{"compound": "Ti at the Σ5 (210)[001] symmetric tilt grain boundary in fcc Cu", "system": "substituting for Cu, 3.5 solute atoms per nm²", "method": "LAK + Landauer transport", "remark": "the same calculation in r2SCAN missed its lab check on pure metals' clean boundaries; the solute changed the boundary's structure; may not be converged", "RA_doped − RA_clean [fΩ m²]": 0.346, "resistance–area product (RA) [fΩ m²]": 0.491, "⟨R⟩, average electron reflection probability [%]": 36.2, "G/A (Landauer) [×10¹⁵ S/m²]": 0.7367}
{"compound": "Mg solute at the Σ9 (114)[1-10] STGB in bcc Mo", "system": "substituting for Mo, 2.37 solute atoms per nm²", "method": "PBEsol + Landauer transport", "remark": "the same calculation in r2SCAN missed its lab check on pure metals' clean boundaries; may not be converged", "RA_doped − RA_clean [fΩ m²]": 0.024, "resistance–area product (RA) [fΩ m²]": 0.863, "⟨R⟩, average electron reflection probability [%]": 52.2, "G/A (Landauer) [×10¹⁵ S/m²]": 0.6051}
{"compound": "O solute at the hcp Ru (21-31) twin boundary", "system": "interstitial, 1.07 solute atoms per nm²", "method": "LAK + Landauer transport", "remark": "the same calculation in r2SCAN missed its lab check on pure metals' clean boundaries; may not be converged", "RA_doped − RA_clean [fΩ m²]": 0.058, "resistance–area product (RA) [fΩ m²]": 0.837, "⟨R⟩, average electron reflection probability [%]": 56.0, "G/A (Landauer) [×10¹⁵ S/m²]": 0.6691}